Simulation summary

Crystal; Symmetry; Case; Method; Remark; Result
manganese cobalt iridium silicide (Mn2Co3IrSi2); Pn-3m, #224; -; r2SCAN; -; "crystallographic density Dx 9.50 g/cc; energy relative to the most stable decomposition products 33 meV atom⁻¹; energy of cohesion 5.13 eV atom⁻¹; Fermi-level density of states 0.30 per eV per atom"
silver magnesium aluminum selenide (AgMg2AlSe4); I-42m, #121; -; r²SCAN+rVV10; -; "modulus of rigidity 17 GPa; elastic modulus (E) 47 GPa"
(010) Ba3H5I surface; Cmcm, #63; -; r2SCAN; -; γ_surf 0.3 J/m2
AgAlSiTe4; I-4; (100) surface, slab: large; the study of adsorption in HSE06+D4 (starting from r²SCAN+rVV10's structures); at this coverage; adsorption energy ΔE_H calculated with HSE06+D4 -1.05 eV
intermetallic Pt2Tl3Sn; Pn-3m, #224; -; r2SCAN; -; magnetization M 0.0 μB per atom
AuZnAgSiS4; I-4, #82; -; r²SCAN+rVV10; -; magnetization M 0.0 μB per atom
indium aluminum nitride (In2AlN3); Cmc21, #36; (010) facet; r2SCAN; -; γ_surf 1.7 J/m2
Zr5CN4; R-3m, #166; dilute Cu solute; r2SCAN; -; "solution enthalpy ΔH_sol of copper 1.68 eV; copper solution energy E_sol at saturation 1.68 eV; relaxation volume of the Cu solute -1.2 Å3"
NiAs-type PtSb; P63/mmc; (10-10) surface, sites: 2; RPA, on RPBE's structures; -; "ΔE_H* (RPA) -0.06 eV; E_ads^RPA(CO) -0.34 eV; RPA adsorption energy of H relative to that of CO 0.28 eV"
magnesium ruthenium tungsten oxide (Mg3RuW4O16); P-1, #2; -; r²SCAN+U; -; "modulus of rigidity 75 GPa; elastic modulus (E) 196 GPa"
sodalite-type ZnSe; -; As_{Se}; the study of a defect (r²SCAN+rVV10, against HSE06's band edges); -; E_form (mid-gap Fermi level, growth conditions favoring the defect) 0.77 eV
intermetallic CsMg2Au4; P4/mmm, #123; -; PBEsol; -; atomic volume 24 Å³ per atom
Ti6PdAu; F4132; -; r2SCAN; -; ΔHf -0.4 eV atom⁻¹
Li5SbTe; P4/mmm, #123; -; HSE06+D3; -; ΔHf -0.9 eV atom⁻¹
lanthanum zirconium arsenide (LaZrAs); P4/nmm, #129; -; r2SCAN; -; ΔHf -1.1 eV atom⁻¹
K3SiS3; C2/m, #12; -; HSE06; -; atomic volume 28 Å³ per atom
CuMg2ScO4; P-3m1; -; HSE06; -; calculated VBM–CBM gap 3.7 eV
Ba24Ca47Si3P46; P31m; -; LAK; -; ΔHf -1.3 eV atom⁻¹
lanthanum gallium aluminum oxide (La2GaAlO6); R-3, #148; (10-14) facet; r2SCAN; -; γ_surf 1.3 J/m2
scandium zirconium nitride (Sc4ZrN4); C2/m, #12; (201) facet; r2SCAN; -; work function 2.8 eV
HfSi2N4; P-3m1, #164; -; r2SCAN; -; "crystallographic density Dx 6.18 g/cc; energy relative to the most stable decomposition products 209 meV atom⁻¹; energy of cohesion 6.25 eV atom⁻¹"
BaB5C2N2H3; Cm; -; r2SCAN; -; ΔHf -0.7 eV atom⁻¹
nickel palladium germanide (NiPdGe); P4/nmm, #129; (111) facet; RPBE; -; "DFT-RPBE adsorption energy E_ads of H -0.41 eV; DFT-RPBE adsorption energy E_ads of S -1.01 eV; DFT-RPBE ΔΔE_ads(H − S) 0.60 eV"
intermetallic W2ReRh3; P2/c, #13; -; r2SCAN; -; "modulus of rigidity 176 GPa; elastic modulus (E) 447 GPa"